formula  symmetry  system  theory  remark  result
N dangling bond (backed by two Si) near the interface of Si$_2$N$_2$O on Si(001)  -  in the amorphous Si$_2$N$_2$O, 0.4 Å away from interface 1  r2SCAN  one site in one model; shallow levels aren't counted; the defect moves or rebonds away from this site  stable charge with the Fermi level at the VBM of Si 1 e; stable charge with the Fermi level at the CBM of Si 0.00 e
MoI$_3$ + I⁻ channel of DEA to gaseous MoI$_4$  -  -  ωB97M-V//ωB97X-D3(BJ)  not checked against measurements  thermochemical threshold energy at 0 K -0.90 eV
hydrolytic cleavage of the Si-Si bond of Si(SiH$_3$)$_3$-SiH$_3$ in liquid water (cluster model for Si)  -  microsolvated by 3 additional waters, in pure water, direct adduct-free channel  ωB97M-V/C-PCM//B3LYP-D4  this method missed its lab check  Gibbs energy of the reactant complex relative to the separated reactants (25 °C) 26.4 kJ/mol; Gibbs energy of the first transition state relative to the separated reactants (Si-O forms, Si-Si breaks and H transfer, 25 °C) 168.0 kJ/mol; Gibbs energy of the intermediate relative to the separated reactants (with the bond broken and a new group on the center, 25 °C) 155.5 kJ/mol; Gibbs energy of the product complex relative to the separated reactants (25 °C) -18.0 kJ/mol
bare TiN(100) surface  -  reaction Ru(dmbd)(CO)3 → Ru(CO)3* + dmbd* (Ru(dmbd)(CO)3 = tricarbonyl(2,3-dimethylbutadiene)ruthenium) at a full inhibitor layer of butanethiol (bound by BuSH → C4H9S* + ½ H2; 5.6 per nm²), less one molecule per cell,, simulation cell cross-section 1.78 nm²  r2SCAN+rVV10  not checked against measurements; from a constrained structure, not a true saddle; its electronic state is in doubt; the inhibitors move aside, over an unknown barrier; the reference layer relaxed to a lower form  activation barrier (from the adsorbed state) 4.78 eV
amorphous phase of InGaZnO$_4$  -  reaction Ga-O + H2 → Ga-H + H-O of one molecule with one Ga-O bond, at one 1.89 Å bond between the attacked Ga (bonded to 5 O) and the leaving O (bonded to 2 Ga and 1 Zn, at 96° and 149° to the bond), selected for its low transition state  r2SCAN on r2SCAN+rVV10 geometries  barely checked against measurements; a learned potential made the glass; other bonds change too; probably about 0.2 eV too low, to judge by coupled cluster on molecules; the search is unsure in glasses with a metal; reducing the cations instead may be far more favourable; the attacked bond doesn't fully break  transition-state energy (relative to the free gas and the empty glass) 1.11 eV
β-phase Si$_3$N$_4$(0001) with surface group densities of 6.0 nm⁻² (NH$_2$) and 6.0 nm⁻² (NH)  -  reaction N-H* + N-Hf(NMe2)3* → (N)2Hf(NMe2)2* + HNMe2 (later ligand exchange; following N-H* + Hf(NMe2)4 → N-Hf(NMe2)3* + HNMe2; the grafted Hf is bonded to one NH and one NH2 of the surface), periodic surface cell, 1.50 nm²  r2SCAN+rVV10  -  zero-point correction to the activation barrier -0.12 eV; zero-point correction to the reaction energy (to the separated products) -0.04 eV
amorphous ternary oxide containing gallium and zinc in a mole ratio of 1 to 5  -  O atom (bonded to 4 Zn; 3.74 Å from the defect) at an O vacancy (charge +2; the missing O was bonded to 4 Zn; nearest metals Zn at 2.4 Å, Zn at 2.5 Å, Zn at 2.5 Å, Zn at 2.7 Å and Zn at 3.6 Å)  LAK on r2SCAN geometries  such values missed their lab check; a learned potential made the glass  quadrupole coupling C_Q of ¹⁷O 2.66 MHz
α-cristobalite SiO$_2$(101) surface with 4.9 single silanol groups per nm²  -  band of the rock of CH3 bonded to C (mixed with the C-C stretch of CH3 bonded to C; the 3rd highest in wavenumber of 4 such; 6 modes per cell) at the reacting site after the step O-H* + Mo(NtBu)2(NMe2)2 → O-Mo(NtBu)2(NMe2)* + HNMe2, supercell cross-section 1.6 nm²  r2SCAN+rVV10  such values missed their lab check in r2SCAN+rVV10; the product may have lower forms  harmonic wavenumber of the band's lowest mode 920 cm-1; harmonic wavenumber of the band's highest mode 959 cm-1
amorphous La2Si2O7  -  reaction Si-O + H2O → Si-OH + H-O of one molecule with one Si-O bond, at one 1.64 Å bond picked as typical, with the attacked Si bonded to 4 O, and the leaving O to 1 Si and 2 La at angles of 95° and 118° to the bond  transition-state theory on r2SCAN+rVV10  not checked against measurements; a learned potential made the glass; other bonds change too; the highest of 3 saddles; includes the molecule's move from another atom, where it may react more easily; rough, as the saddle's unstable mode wasn't resolved; a higher saddle may lie on the way; no tunnelling or back reaction  log10 of the prefactor in s⁻¹ (including the zero-point term, 25 °C) 13.5; log10 of the prefactor in s⁻¹ (including the zero-point term, 400 °C) 13.3; log10 of the prefactor in s⁻¹ (including the zero-point term, 900 °C) 13.4
amorphous indium gallium zinc oxide with an atomic ratio of In:Ga:Zn = 3:1:2  -  O atom (bonded to 1 In, 1 Ga and 1 Zn at 1.87 to 2.09 Å), quenched structure 1, no defects  HSE06 on r2SCAN geometries  such values missed their lab check; a learned potential made the glass  quadrupole coupling C_Q of ¹⁷O 6.46 MHz
gaseous Y(NEtMe)3  -  -  PBE0-D3(BJ)  -  dipole moment 3.08 D; HOMO energy -5.25 eV; calculated HOMO-LUMO gap 4.15 eV; zero-point energy 856.8 kJ/mol; standard entropy at 298 K 599 J/(mol K); harmonic wavenumber of the strongest infrared band 2935 cm-1
electron-induced loss of a singly charged chlorine cation from gas-phase MoH$_2$Cl$_2$ leaving neutral MoH$_2$Cl and 2 free electrons  -  -  PBE0-D3(BJ)//ωB97X-D3(BJ)  not checked against measurements  thermochemical threshold energy at 0 K 16.93 eV
stepped 4H-SiC(000-1) surface with bilayer steps, H-terminated except at the reaction site  -  reaction H2O(g) → OH* + H* (dissociative adsorption) at two neighbouring atoms of a step's edge (bare Si and bare Si), periodic surface cell, 2.62 nm²  r2SCAN+rVV10  not checked against measurements; a structure isn't fully relaxed; its electronic state is in doubt  reaction energy (from the separated reactants to the product) -4.06 eV
germanium (Ge)  No. 194  shear displacement of 1/3[1-100] across the (0001) slip plane, glide-type plane, not shuffle  r2SCAN  not checked against measurements  unstable stacking fault energy (relaxed only along the normal) 1632 mJ/m²; fraction of the slip at the energy's maximum (relaxed only along the normal) 0.5; greatest restoring stress (relaxed only along the normal) 23.45 GPa; fault energy after the whole slip (relaxed only along the normal) -55.2 mJ/m²
CsRu$_2$As$_2$  No. 139  cell and coordinates from the r²SCAN meta-GGA  PBEsol  -  mean Fermi velocity 3.84 ×10⁵ m/s
a free-standing (100) film of 5 cation layers cut from tetragonal (P42/nmc) ZrO2  -  indexed on a 3.6 × 3.6 × 5.2 Å cell, bare  r2SCAN+rVV10  not checked against measurements  mean bond length of O bound to 3 cations (at the surface) 2.17 Å; mean Bader charge of O bound to 3 cations (at the surface) -1.32 e
CaCo$_2$Si$_2$  No. 139  Fuchs–Sondheimer p = 0, no grain-boundary scattering, averaged over orientations  RPBE + a Boltzmann size-effect model  not checked against measurements; its bulk resistivity comes from a calculation that missed its lab check  thin-film resistivity at 295 K (5 nm thick) 28.3 μΩ cm; thin-film resistivity at 295 K (10 nm thick) 21.0 μΩ cm; thin-film resistivity at 295 K (20 nm thick) 17.0 μΩ cm; thin-film resistivity at 295 K (50 nm thick) 14.6 μΩ cm
pristine ruthenium (0001) substrate  -  Si atom (in SiH; bonded to H, and to 3 Ru of the surface) of reacted SiH4 (split into SiH (on Ru) and 3 × H (on Ru)), 0.99 nm⁻² coverage  r2SCAN ΔSCF on r2SCAN+rVV10 geometries  its lab check passed, but had no case like this; other products may be lower  core-level Si 2p3/2 binding energy (from the Fermi level, calibrated to one measured line) 99.18 eV
F-for-O substitution in amorphous In-Ga oxide with 1 In to every 5 Ga  -  q = +1, fluoride, d(F–Ga) = 1.84 Å, d(F–In) = 2.22 Å  r2SCAN  a learned potential made the glass  highest harmonic wavenumber of the defect's atoms, with the host held 490 cm-1; Bader charge of that F -0.77 e
amorphous indium gallium zinc oxide with an atomic ratio of In:Ga:Zn = 3:2:1  -  In atom (bonded to 5 O; 3.87 Å from the defect) at an O vacancy (charge 0; the missing O was bonded to 2 In and 1 Ga; nearest metals In at 1.7 Å, In at 1.8 Å, Ga at 2.4 Å, In at 3.0 Å and Ga at 3.4 Å)  HSE06 on r2SCAN geometries  such values missed their lab check, which had only other elements; a learned potential made the glass  quadrupole coupling C_Q of ¹¹⁵In 176 MHz
stepped Si(001)-(2×1) with nonrebonded SB steps, H-terminated except at the reaction site  -  reaction SiH3Cl(g) → SiH2Cl* + H* (dissociative adsorption) at two neighbouring atoms of a step's edge (bare Si and bare Si), periodic surface cell, 4.73 nm²  r2SCAN+rVV10  -  length of the new Si-Si bond in the product 2.34 Å; length of the new H-Si bond in the product 1.49 Å
surface reaction AlH(CH$_3$)$_2$Br* + TiBr$_3$* → Ti(CH$_3$)Br$_3$* + AlH(CH$_3$)Br* on the Al-terminated γ-TiAl(110) surface  -  -  optB88-vdW//rev-vdW-DF2  the same calculation in rev-vdW-DF2 missed its lab check; a bond is so stretched that an adsorbate may be little more than its pieces; the path may rise further; the barrier may be far too high, as the path may not begin at the reactant's lowest pose; only an estimate, as no saddle converged  activation barrier from the separately adsorbed reactants 0.38 eV
the aqueous cleavage of the Ti-N bond of Ti(OOH)(OH)2-NHTi(OH)3 (a cluster model of titanium nitride in peroxide) by acid hydrolysis with H3O⁺  -  3 further explicit waters, etchant at 1 mol/L, hydrolysis  ωB97M-V/SMD//B3LYP-D4  this method missed its lab check; the metal has fewer neighbors than in many solids, so may react far more easily than its film; the metal may hold too few waters; ωB97M-V's barriers on metals are below measured ones; forms with a further bridge, which can be much lower, were left out  Gibbs energy barrier at 25 °C (largest rise from the reactants or any minimum reached first) 37.9 kJ/mol; log10 of the Eyring rate per bond in s⁻¹ (25 °C, 1 mol/L of etchant) 6.2
gaseous RuF6  -  name: ruthenium hexafluoride  ωB97M-V//ωB97X-D3(BJ)  not checked against measurements; the double hybrid and the other functionals disagree; probably too low, as the hole spreads too widely  vertical ionization energy 13.70 eV
the gas-phase reaction SnH2Me2 → SnH2Me + Me  -  -  ωB97M(2)//PBE0-D3(BJ)  -  bond dissociation enthalpy at 298 K 295.4 kJ/mol
clean Ge(001) 2×1  -  reaction AsH3(g) → AsH2* + H* (dissociative adsorption; AsH2 goes to the Ga atom and H to the Ge atom) at the two atoms of one dimer (bare Ge and bare Ga), periodic surface cell, 2.56 nm²  HSE06-D3(BJ)//r2SCAN+rVV10  r2SCAN+rVV10 missed its lab check on barriers; a higher saddle may lie on the way; the adsorbed state is at another site  activation barrier (from the adsorbed state) 0.86 eV
the reaction Ni(CH2CHCH2)Cp(g) + 3 SiH2I2(g) → NiSi2(s) + CpH(g) + CH3CHCH2(g) + SiI2(g) + 4 HI(g)  -  -  rev-vdW-DF2  this method missed its lab check, putting depositions too far uphill  electronic reaction energy 1.50 eV; reaction free energy with each gas at 1 bar (200 °C) -0.49 eV; reaction free energy with each gas at 1 bar (300 °C) -0.88 eV; reaction free energy with each gas at 1 bar (400 °C) -1.28 eV
gaseous WOCl3⁻  -  triplet, anion of: trichlorooxotungsten  ωB97X-D3(BJ)  -  zero-point energy 0.166 eV; lowest harmonic wavenumber 46 cm-1; highest harmonic wavenumber 1009 cm-1
reaction of H$_2$O with B(OH)$_2$(NHSiH$_3$) in water to give SiH$_3$(NH$_2$) and B(OH)$_3$  -  1 M in pure H2O, no dissociation, no explicit solvent waters  LC-ωPBE-D3(BJ)/SMD//B3LYP-D4  checked against only a few measurements  Gibbs energy of reaction at 25 °C -24.4 kJ/mol
single Mn atom on S-deficient freestanding monolayer 1T-SnS$_2$, with a closest pair of S atoms removed from the top and bottom surfaces  -  -  RPBE on r2SCAN+rVV10 geometries  not checked against measurements; a lower state that displaces an atom of the sheet isn't counted  barrier to pass through the sheet from its deepest site 1.53 eV
V_O defect in the interface region of a-HfO$_2$ on a-SiO$_2$  -  d = 0.3 Å from interface 1 into a-HfO$_2$, first shell 1 Hf / 1 Si  HSE06  one site in one model; shallow levels aren't counted; a lower structure may be missing  stable charge with the Fermi level at the VBM of amorphous HfO2 2 e; stable charge with the Fermi level at the CBM of amorphous HfO2 0.00 e
gas-phase ion-pair formation e⁻ + Hf(SiMe3)Cl3 → Hf(SiMe3)Cl2⁺ (rearranged) + Cl⁻ + e⁻  -  -  B2GP-PLYP-D3(BJ)//ωB97X-D3(BJ)  not checked against measurements  thermochemical threshold energy at 0 K 8.11 eV